{"formula": "zirconium telluride (ZrTe₂)", "sg": "R-3m, #166", "xc": "MS-PBEl", "density of states within about 0.2 eV of the Fermi level [states/eV per atom]": 0.260, "mean Fermi velocity [10⁵ m/s]": 4.613}
{"formula": "Heusler GaCu₂Sc", "case": "(110) surface plane, 8.6-Å-thick slab", "xc": "HSE06", "density of states within about 0.2 eV of the Fermi level [states/eV per atom]": 0.377}
{"formula": "intermetallic Pt₂CuZn", "sg": "I4/mmm, #139", "case": "(100) surface plane, 7.9-Å-thick slab", "xc": "PBEsol", "density of states within about 0.2 eV of the Fermi level [states/eV per atom]": 0.458}
{"formula": "intermetallic IrPd₂Sn₄", "case": "(10-11)-oriented slab, film thickness ~11 Å, plane indexed on the ordered lattice, Ga replacing the outermost Sn atoms", "xc": "LDA", "density of states within about 0.2 eV of the Fermi level [states/eV per atom]": 0.384}
{"formula": "intermetallic Cu₃Al₄", "sg": "R3m, #160", "xc": "r²SCAN", "density of states within about 0.2 eV of the Fermi level [states/eV per atom]": 0.323}
{"formula": "molybdenum cobalt silicide (MoCo₃Si₅)", "sg": "P3m1, #156", "xc": "MGGAC", "density of states within about 0.2 eV of the Fermi level [states/eV per atom]": 0.197}
{"formula": "NbV6Mo2", "sg": "C2/m", "case": "(100) surface, 9.1 Å film", "xc": "r²SCAN+D3(BJ)-ATM+SOC", "density of states within about 0.2 eV of the Fermi level [states/eV per atom]": 1.120}
{"formula": "Hf3Si2", "sg": "P4/mbm", "xc": "r²SCAN+SOC", "density of states within about 0.2 eV of the Fermi level [states/eV per atom]": 0.637}
{"formula": "intermetallic Ni₃CuAl₂", "sg": "P4/mmm, #123", "case": "(101) surface plane, 8.2-Å-thick slab", "xc": "HISS", "density of states within about 0.2 eV of the Fermi level [states/eV per atom]": 0.290}
{"formula": "titanium tantalum niobium carbide (TiTaNb₂C₃)", "sg": "R3m, #160", "case": "(11-20) surface plane, 4.7-Å-thick slab", "xc": "HSE03", "density of states within about 0.2 eV of the Fermi level [states/eV per atom]": 0.506}
{"formula": "intermetallic Y₃PtPd₂In₃", "sg": "P-62m, #189", "case": "(10-10) surface plane, 13.1-Å-thick slab", "xc": "HSE06", "remark": "doubtful", "density of states within about 0.2 eV of the Fermi level [states/eV per atom]": 0.531}
{"formula": "V2NiCu", "sg": "P4/mmm", "case": "(110) surface, 5.3 Å film", "xc": "r²SCAN+rVV10", "density of states within about 0.2 eV of the Fermi level [states/eV per atom]": 1.164}
{"formula": "intermetallic Cr₈Ru₅", "sg": "R-3m, #166", "case": "(10-11) surface plane, 7.9-Å-thick slab", "xc": "PBEsol", "density of states within about 0.2 eV of the Fermi level [states/eV per atom]": 1.221}
{"formula": "intermetallic FeRh₂Co", "sg": "I-4m2, #119", "case": "(100) surface plane, 7.3-Å-thick slab", "xc": "PBEsol", "density of states within about 0.2 eV of the Fermi level [states/eV per atom]": 1.559, "spin polarisation near the Fermi level [%]": -10.22, "largest spin moment on one atom [μB]": 3.009}
{"formula": "Sc₆Te₃SeS₂", "sg": "C2/m, #12", "case": "(010) surface plane, 17.4-Å-thick slab", "xc": "v2-sregTM", "density of states within about 0.2 eV of the Fermi level [states/eV per atom]": 0.663}
{"formula": "cobalt antimonide (Co₂Sb₃)", "sg": "R-3c, #167", "case": "(10-11) surface plane, 10.5-Å-thick slab", "xc": "r²SCAN+rVV10", "density of states within about 0.2 eV of the Fermi level [states/eV per atom]": 0.805}
{"formula": "TiPSe", "sg": "Immm", "case": "(001) surface, 12.0 Å film", "xc": "LDA", "density of states within about 0.2 eV of the Fermi level [states/eV per atom]": 0.465}
{"formula": "intermetallic SrMgAg₅", "case": "(100)-oriented slab, thickness t ≈ 7 Å", "xc": "HSE06", "remark": "doubtful", "density of states within about 0.2 eV of the Fermi level [states/eV per atom]": 0.298}
{"formula": "intermetallic NbFeIrAl", "sg": "F-43m, #216", "xc": "r²SCAN+rVV10", "density of states within about 0.2 eV of the Fermi level [states/eV per atom]": 0.366, "mean Fermi velocity [10⁵ m/s]": 3.368, "spin polarisation near the Fermi level [%]": 80.39, "largest spin moment on one atom [μB]": 1.394}
{"formula": "intermetallic ZrPd₃", "sg": "I4/mmm, #139", "case": "(100) surface plane, 5.9-Å-thick slab", "xc": "HSE06", "density of states within about 0.2 eV of the Fermi level [states/eV per atom]": 0.367}
{"formula": "intermetallic SrPtZn", "sg": "P4/nmm, #129", "case": "(100) surface plane, 6.5-Å-thick slab", "xc": "PBEsol", "density of states within about 0.2 eV of the Fermi level [states/eV per atom]": 0.303}
{"formula": "intermetallic IrRhAl₂", "sg": "Fm-3m, #225", "case": "(110) surface plane, 8.4-Å-thick slab", "xc": "BEEF-vdW", "density of states within about 0.2 eV of the Fermi level [states/eV per atom]": 0.484}
{"formula": "TiCoAl2", "sg": "R-3m", "case": "(11-20) surface, 4.1 Å film", "xc": "r²SCAN", "density of states within about 0.2 eV of the Fermi level [states/eV per atom]": 0.758, "spin polarisation near the Fermi level [%]": -13.58, "largest spin moment on one atom [μB]": 1.723}
{"formula": "intermetallic ThZn₄", "sg": "I4/mmm, #139", "case": "(100) surface plane, 6.3-Å-thick slab", "xc": "HSEsol", "density of states within about 0.2 eV of the Fermi level [states/eV per atom]": 0.747}
{"formula": "intermetallic Y₃Al", "sg": "Pm-3m, #221", "case": "(111) surface plane, 10.9-Å-thick slab", "xc": "PBEsol", "density of states within about 0.2 eV of the Fermi level [states/eV per atom]": 1.420}
{"formula": "intermetallic V₃W₂Al", "sg": "P4/mmm, #123", "xc": "HISS", "density of states within about 0.2 eV of the Fermi level [states/eV per atom]": 0.485}
{"formula": "molybdenum nitride (Mo₃N₂)", "sg": "R-3m, #166", "case": "(10-11) surface plane, 7.3-Å-thick slab", "xc": "r²SCAN+rVV10", "density of states within about 0.2 eV of the Fermi level [states/eV per atom]": 0.504}
{"formula": "ZrMoSi", "sg": "Pnma", "case": "(100) surface, 10.4 Å film", "xc": "HISS", "density of states within about 0.2 eV of the Fermi level [states/eV per atom]": 0.444}
{"formula": "Y₃GeTe₂", "sg": "P-3m1, #164", "case": "(11-20) surface plane, 8.5-Å-thick slab", "xc": "HSE06", "density of states within about 0.2 eV of the Fermi level [states/eV per atom]": 0.405}
{"formula": "palladium nickel fluoride (PdNiF₂)", "sg": "R-3m, #166", "xc": "PBEsol", "density of states within about 0.2 eV of the Fermi level [states/eV per atom]": 0.740, "mean Fermi velocity [10⁵ m/s]": 2.088, "spin polarisation near the Fermi level [%]": 14.23, "shear modulus (Hill average) [GPa]": 17.75, "Young's modulus (Hill average) [GPa]": 47.88, "elastic constant C11 [GPa]": 101.6}
{"formula": "intermetallic YPd₂Sn", "sg": "P6₃/mmc, #194", "case": "(10-10) surface plane, 7.8-Å-thick slab", "xc": "HSE06", "density of states within about 0.2 eV of the Fermi level [states/eV per atom]": 0.589}
{"formula": "intermetallic Ba₂Ag₆In", "sg": "P-3m1, #164", "case": "(10-10) surface plane, 10.9-Å-thick slab", "xc": "r²SCAN", "density of states within about 0.2 eV of the Fermi level [states/eV per atom]": 0.390}